r2SCAN+rVV10 predicts that TcSnSb10As12Te36 (No. 6) has a shear modulus of 16 GPa and a Young's modulus of 41 GPa.
DFT-r2SCAN predicts that Pd6Mg5Si (No. 65) has a shear modulus of 32 GPa and a Young's modulus of 87 GPa.